Q: What does r²SCAN+U give for BaLaCoNbO6 in P1?
A: The conduction-band effective mass is 2.90 mₑ.

Q: What does r²SCAN+U+rVV10 give for tetragonal Cs2VBr5 (cesium vanadium bromide) in I4mm?
A: The me* in the ab plane is 16 mₑ.